First-principles data

Sc2Co2Ge (C2/c, monoclinic)
functional: DFT-r2SCAN
average spin moment m_s per Co site including the moments it induces: 0.50 μ_B

YScRu4 (F-43m, cubic)
functional: DFT-r2SCAN
average spin moment m_s per Ru site including the moments it induces: 0.16 μ_B

Sr2GaTiS5 (Cmc21, orthorhombic)
functional: DFT-r2SCAN
average spin moment m_s per Ti site including the moments it induces: 1 μ_B

Ti5VMn4 (P4/mmm, tetragonal)
functional: DFT-r2SCAN
average spin moment m_s per V site including the moments it induces: 2.62 μ_B

Ti5Mn2Ga (I4/mmm, tetragonal)
functional: DFT-r2SCAN
average spin moment m_s per Mn site including the moments it induces: 0.68 μ_B

Zr2MnAu (P4/mmm, tetragonal)
functional: DFT-r2SCAN
average spin moment m_s per Mn site including the moments it induces: 1.91 μ_B

HfZrMnFe (F-43m, cubic)
functional: DFT-r2SCAN
average spin moment m_s per Mn site including the moments it induces: 2.76 μ_B
average spin moment m_s per Fe site including the moments it induces: 2.09 μ_B

Ti2Mn3Ge (P63/mmc, hexagonal)
functional: DFT-r2SCAN
average spin moment m_s per Mn site including the moments it induces: 2.24 μ_B

Hf3FeN (Cmcm, orthorhombic)
functional: DFT-r2SCAN
average spin moment m_s per Fe site including the moments it induces: 0.90 μ_B

Y2NiRu (Fm-3m, cubic)
functional: DFT-r2SCAN
average spin moment m_s per Ni site including the moments it induces: 0.33 μ_B
average spin moment m_s per Ru site including the moments it induces: 0.18 μ_B

MgHfCo2 (Fm-3m, cubic)
functional: DFT-r2SCAN
average spin moment m_s per Co site including the moments it induces: 0.67 μ_B

TiVMn (Imma, orthorhombic)
functional: DFT-r2SCAN
average spin moment m_s per V site including the moments it induces: 0.76 μ_B
average spin moment m_s per Mn site including the moments it induces: 2.27 μ_B